DFT results

[GFN1-xTB (tight binding)] SnSiGe2 [I-42d, no. 122]: lowest q = 0 optical phonon frequency ν_opt (minus sign if imaginary) = 40.58 1/cm
[GFN1-xTB (tight binding)] SnPbSi6 [R3m], on the lattice of SnGeSi6: lowest q = 0 optical phonon frequency ν_opt (minus sign if imaginary) = -33.12 1/cm
[GGA-PBE] Al6PAs3Sb2 [P3m1, no. 156], +0.8% biaxial strain in the (10-10) plane: ΔE vs. the undeformed cell = 1.257 meV per atom, average in-plane stress (tensile positive) = 1.016 GPa
[GLLB-SC] AlSc3N4 [P-43m, no. 215]: conduction-band effective mass = 0.44 mₑ
[PET-MAD-S 1.6 (machine-learned potential)] NbTi3O8 [C2/m], -2.4% biaxial strain in the (001) plane: atomic volume = 10.6 Å^3/atom
[MACE-MPA-0 (machine-learned potential)] Fe3VN [P4/mmm, no. 123], -1.5% biaxial strain in the (110) plane: ΔE vs. the undeformed cell = 6.669 meV per atom, average in-plane stress (tensile positive) = -6.707 GPa
[GGA-PBE] titanium monosilicide [Cmmm, no. 65]: lowest q = 0 optical phonon frequency ν_opt (minus sign if imaginary) = 122.8 1/cm
[r²SCAN] Sc2RuBiO6 [R3]: average DOS within approximately ±0.2 eV of the Fermi level = 0.457 states/eV per atom, spin polarization ratio near the Fermi energy = -99.99 %, maximum local spin moment = 0.819 μB
[PBE+U] VLi5F8 [Cmmm, no. 65]: atomic volume = 10.5 Å^3/atom
[GGA-PBE] CoAuC2Se2 [Pc], -1.5% biaxial strain in the (001) plane, other dimensions held: calculated E_gap = 0.00 eV
[GGA-PBEsol] In3N2As [Imm2, no. 44], -1% biaxial strain in the (001) plane: average DOS within approximately ±0.2 eV of the Fermi level = 0.110 states/eV per atom, ΔE vs. the undeformed cell = 1.322 meV per atom, average in-plane stress (tensile positive) = -1.053 GPa
[GGA-PBEsol] TiHfSr2O6 [Pmm2, no. 25] (remark: without LO-TO splitting): highest phonon wavenumber at q = 0 (without LO–TO splitting) = 781 1/cm
[GGA-PBEsol] PtTiSe4, atomically thin sheet (remark: doubtful): average DOS within approximately ±0.2 eV of the Fermi level = 0.264 states/eV per atom
[GGA-PBE] In8Ag3Ni [C2, no. 5], +0.5% uniaxial strain along [001] (remark: doubtful): average DOS within approximately ±0.4 eV of the Fermi level = 0.376 states/eV per atom
[HSE] Al2PAs [P3m1, no. 156], on the lattice of Ga2PAs: calculated minimum direct band gap = 2.623 eV
[GGA-PBEsol] AlGaYN3 [Imm2, no. 44], +2.4% biaxial strain in the (001) plane: maximum distance from Y to its first-shell neighbors = 2.352 angstrom, strain perpendicular to the (001) plane = -1.059 %